r2SCAN meta-GGA run on EuZr(BO3)2 [R-3] finished: average Eu Bader charge = 1.70 e, average Zr Bader charge = 2.75 e, average B Bader charge = 2.42 e, average O Bader charge = -1.55 e